* amorphous In-Ga-Zn oxide (In:Ga:Zn = 2:1:3), In atom (bonded to 4 O at 2.01 to 2.14 Å), defect-free, quenched sample 6: LAK on r2SCAN geometries (remark: such values missed their lab check, which had only other elements; a learned potential made the glass) indium-115 quadrupolar coupling C_Q 342 MHz
* indium gallium oxide (amorphous, 3 In per 1 Ga), In atom (bonded to 6 O at 2.07 to 2.52 Å), undefected host, quenched structure no. 7: LAK on r2SCAN geometries (remark: such values missed their lab check, which had only other elements; a learned potential made the glass) indium-115 quadrupolar coupling C_Q -164 MHz
* amorphous In2O3, In atom (with a share of the trapped electrons; neighbours O at 2.09, 2.13, 2.27 and 2.29 Å; nearest metal In at 2.82 Å; 2.5 Å from the defect) at interstitial H (charge -1; as a hydroxyl; nearest metals In at 2.5 Å, In at 2.6 Å, In at 2.8 Å, In at 2.9 Å and In at 3.3 Å): LAK on r2SCAN geometries (remark: such values missed their lab check, which had only other elements; a learned potential made the glass; it may ionize in a larger cell; metals trap two of the electrons, and in HSE06 such forms are almost never as stable as charge +1) indium-115 quadrupolar coupling C_Q 158 MHz, EFG asymmetry parameter η 0.65
* amorphous In-Zn oxide (In:Zn = 1:3), In atom (bonded to 6 O; 3.64 Å from the defect) at an O vacancy with one H 3.4 Å away (charge -1; as H on metal; the missing O was bonded to 3 In and 1 Zn; the metals nearest to the vacant site are In at 1.7 Å, Zn at 2.0 Å, Zn at 2.2 Å, Zn at 2.7 Å and Zn at 3.0 Å): LAK on r2SCAN geometries (remark: such values missed their lab check, which had only other elements; a learned potential made the glass; it may ionize in a larger cell; metals trap two of the electrons, and in HSE06 such forms are almost never as stable as charge +1) indium-115 quadrupolar coupling C_Q 303 MHz
* indium gallium oxide (amorphous, 2 In per 1 Ga), In atom (bonded to 5 O; to 6 O without the defect; 3.35 Å from the defect) at an O vacancy holding one H (charge -1; as H on metal; the missing O was bonded to 2 In and 1 Ga; nearest metals Ga at 1.5 Å, In at 2.0 Å, In at 2.6 Å, In at 3.2 Å and Ga at 3.2 Å): LAK on r2SCAN geometries (remark: such values missed their lab check, which had only other elements; a learned potential made the glass; it may ionize in a larger cell; metals trap two of the electrons, and in HSE06 such forms are almost never as stable as charge +1) indium-115 quadrupolar coupling C_Q 351 MHz
* amorphous In-Ga-Zn oxide (In:Ga:Zn = 4:1:1), In atom (bonded to 5 O; to 6 O without the defect; 2.84 Å from the defect) at an O vacancy (charge +2; the missing O was bonded to 3 In; nearest metals In at 2.3 Å, In at 2.4 Å, In at 2.8 Å, In at 3.6 Å and In at 3.6 Å): r²SCAN (remark: such values missed their lab check, which had only other elements; a learned potential made the glass; includes a lasting rearrangement of the glass) indium-115 quadrupolar coupling C_Q -296 MHz, EFG asymmetry parameter η 0.61
* indium zinc oxide (amorphous, 1 In per 1 Zn), In atom (bonded to 4 O; to 6 O without the defect; 2.72 Å from the defect) at an O vacancy (charge +2; the missing O was bonded to 4 In; nearest metals In at 2.3 Å, In at 2.5 Å, In at 2.7 Å, In at 2.8 Å and Zn at 3.1 Å): HSE06 on r2SCAN geometries (remark: such values missed their lab check, which had only other elements; a learned potential made the glass; includes a lasting rearrangement of the glass) indium-115 quadrupolar coupling C_Q 303 MHz
* amorphous In-Ga-Zn oxide (In:Ga:Zn = 1:4:1), In atom (bonded to 5 O at 2.07 to 2.14 Å), defect-free, quenched sample 6: r2SCAN with semicore states (remark: such values missed their lab check, which had only other elements; a learned potential made the glass) indium-115 quadrupolar coupling C_Q 280 MHz
* amorphous In-Ga-Zn oxide (In:Ga:Zn = 2:1:1), In atom (bonded to 6 O; 3.95 Å from the defect) at an O vacancy holding two H (charge 0; as two H on metals; the missing O was bonded to 1 In, 2 Ga and 1 Zn; nearest metals Ga at 1.7 Å, Zn at 1.8 Å, In at 2.2 Å, Ga at 3.1 Å and In at 3.7 Å): LAK on r2SCAN geometries (remark: such values missed their lab check, which had only other elements; a learned potential made the glass) indium-115 quadrupolar coupling C_Q 127 MHz
* indium zinc oxide (amorphous, 5 In per 1 Zn), In atom (bonded to 6 O at 2.11 to 2.19 Å), undefected host, quenched structure no. 5: r2SCAN with semicore states (remark: such values missed their lab check, which had only other elements; a learned potential made the glass) indium-115 quadrupolar coupling C_Q 115 MHz
* indium gallium oxide (amorphous, 1 In per 1 Ga), In atom (bonded to 5 O and 1 H; to 5 O without the defect; 2.12 Å from the defect) at interstitial H (charge -1; as H on metal; nearest metals In at 1.8 Å, In at 2.1 Å, In at 3.1 Å, Ga at 3.3 Å and Ga at 3.3 Å): r²SCAN (remark: such values missed their lab check, which had only other elements; a learned potential made the glass; usually not the lowest form at this charge; includes a lasting rearrangement of the glass) indium-115 quadrupolar coupling C_Q -246 MHz, EFG asymmetry parameter η 0.89
* indium zinc oxide (amorphous, 2 In per 1 Zn), In atom (bonded to 6 O; 3.67 Å from the defect) at an O vacancy with one H 3.3 Å away (charge -1; as H on metal; the missing O was bonded to 3 In and 1 Zn; the metals nearest to the vacant site are In at 1.8 Å, In at 1.9 Å, In at 2.0 Å, In at 3.4 Å and In at 3.5 Å): LAK on r2SCAN geometries (remark: such values missed their lab check, which had only other elements; a learned potential made the glass; metals trap two of the electrons, and in HSE06 such forms are almost never as stable as charge +1) indium-115 quadrupolar coupling C_Q -304 MHz
* amorphous In-Ga-Zn-O (In:Ga:Zn = 2:3:1), In atom (with a share of the trapped electrons; neighbours O at 2.18, 2.19, 2.23 and 2.24 Å; nearest metal Ga at 2.69 Å; 3.87 Å from the defect) at an O vacancy holding one H (charge -1; as H on metal; the missing O was bonded to 1 In, 1 Ga and 2 Zn; nearest metals Zn at 1.8 Å, Zn at 1.9 Å, Ga at 2.1 Å, In at 2.4 Å and In at 3.4 Å): HSE06 on r2SCAN geometries (remark: such values missed their lab check, which had only other elements; a learned potential made the glass; metals trap two of the electrons, and in HSE06 such forms are almost never as stable as charge +1) indium-115 quadrupolar coupling C_Q -175 MHz, EFG asymmetry parameter η 0.83
* amorphous In-Ga-Zn-O (In:Ga:Zn = 10:1:1), In atom (bonded to 6 O at 2.10 to 2.50 Å), undefected host, quenched structure no. 5: LAK on r2SCAN geometries (remark: such values missed their lab check, which had only other elements; a learned potential made the glass) indium-115 quadrupolar coupling C_Q -217 MHz
* amorphous In-Zn oxide (In:Zn = 1:2), In atom (bonded to 5 O; 3.85 Å from the defect) at an O vacancy (charge 0; the missing O was bonded to 2 In and 1 Zn; nearest metals Zn at 1.6 Å, In at 1.7 Å, In at 1.8 Å, In at 3.3 Å and Zn at 3.6 Å): r²SCAN (remark: such values missed their lab check, which had only other elements; a learned potential made the glass) indium-115 quadrupolar coupling C_Q 197 MHz, EFG asymmetry parameter η 0.45
* amorphous In-Ga oxide (In:Ga = 1:2), In atom (bonded to 5 O; 3.90 Å from the defect) at an O vacancy (charge +2; the missing O was bonded to 1 In and 3 Ga; nearest metals Ga at 1.8 Å, Ga at 2.3 Å, In at 2.8 Å, Ga at 3.2 Å and Ga at 3.5 Å): r²SCAN (remark: such values missed their lab check, which had only other elements; a learned potential made the glass; the sign means little, as η is near 1) indium-115 quadrupolar coupling C_Q -173 MHz, EFG asymmetry parameter η 0.94
* amorphous In-Ga-Zn-O (In:Ga:Zn = 5:1:6), In atom (bonded to 5 O; 2.68 Å from the defect) at interstitial H (charge -1; as a hydroxyl; nearest metals In at 2.7 Å, Zn at 2.7 Å, Ga at 2.8 Å, Zn at 2.8 Å and Zn at 3.3 Å): r²SCAN (remark: such values missed their lab check, which had only other elements; a learned potential made the glass; it may ionize in a larger cell; metals trap two of the electrons, and in HSE06 such forms are almost never as stable as charge +1) indium-115 quadrupolar coupling C_Q 108 MHz, EFG asymmetry parameter η 0.75
* amorphous In-Ga-Zn-O (In:Ga:Zn = 3:2:1), In atom (bonded to 6 O; 3.29 Å from the defect) at an O vacancy with one H 3.5 Å away (charge -1; as H on metal; the missing O was bonded to 1 Ga and 3 Zn; the metals nearest to the vacant site are Zn at 1.5 Å, Ga at 1.7 Å, Zn at 2.0 Å, In at 3.3 Å and Ga at 3.5 Å): LAK on r2SCAN geometries (remark: such values missed their lab check, which had only other elements; a learned potential made the glass; metals trap two of the electrons, and in HSE06 such forms are almost never as stable as charge +1) indium-115 quadrupolar coupling C_Q 185 MHz
* amorphous In-Ga-Zn-O (In:Ga:Zn = 3:1:1), In atom (bonded to 4 O and 1 H; to 5 O without the defect; 1.79 Å from the defect) at an O vacancy holding one H (charge +1; as H on metal; the missing O was bonded to 2 In and 2 Zn; nearest metals Zn at 1.5 Å, In at 2.2 Å, In at 2.3 Å, Zn at 2.3 Å and Zn at 3.4 Å): LAK on r2SCAN geometries (remark: such values missed their lab check, which had only other elements; a learned potential made the glass) indium-115 quadrupolar coupling C_Q -319 MHz
* amorphous InGaZnO4, In atom (bonded to 5 O; to 6 O without the defect; 2.05 Å from the defect) at an O vacancy holding one H (charge -1; as H on metal; the missing O was bonded to 3 In and 1 Zn; nearest metals In at 2.1 Å, In at 2.1 Å, In at 2.4 Å, Zn at 2.4 Å and Zn at 3.0 Å): LAK on r2SCAN geometries (remark: such values missed their lab check, which had only other elements; a learned potential made the glass; it may ionize in a larger cell; metals trap two of the electrons, and in HSE06 such forms are almost never as stable as charge +1) indium-115 quadrupolar coupling C_Q 176 MHz
* amorphous In-Ga-Zn-O (In:Ga:Zn = 2:1:2), In atom (bonded to 6 O; 3.71 Å from the defect) at interstitial H (charge -1; as a hydroxyl; nearest metals In at 2.7 Å, Zn at 2.7 Å, Zn at 2.7 Å, Ga at 2.9 Å and Zn at 3.0 Å): LAK on r2SCAN geometries (remark: such values missed their lab check, which had only other elements; a learned potential made the glass; metals trap two of the electrons, and in HSE06 such forms are almost never as stable as charge +1; includes a lasting rearrangement of the glass) indium-115 quadrupolar coupling C_Q 156 MHz
* amorphous In-Ga-Zn-O (In:Ga:Zn = 1:2:1), In atom (bonded to 6 O; 3.86 Å from the defect) at an O vacancy (charge +2; the missing O was bonded to 1 In and 2 Ga; nearest metals In at 2.4 Å, Ga at 2.4 Å, Zn at 2.7 Å, Zn at 2.8 Å and Zn at 3.0 Å): LAK on r2SCAN geometries (remark: such values missed their lab check, which had only other elements; a learned potential made the glass) indium-115 quadrupolar coupling C_Q 144 MHz